Ta75P25 glass (at.%) by r²SCAN (remark: a learned potential made the glass) → harmonic heat capacity (100 K) 0.109 J/(g K), harmonic heat capacity (150 K) 0.134 J/(g K), harmonic heat capacity (200 K) 0.148 J/(g K), harmonic heat capacity (250 K) 0.156 J/(g K), harmonic heat capacity (300 K) 0.161 J/(g K), harmonic heat capacity (400 K) 0.166 J/(g K)